{"compound": "Na2UPuBr8", "space_group": "P2/m", "method": "r2SCAN+U shifted to the HSE06 gap", "refractive index n along [010] at λ = 589 nm": 1.72, "n(589 nm) at 39° from the a axis": 1.76, "index of refraction at 589 nm for light polarized 42° from the c-axis": 1.84}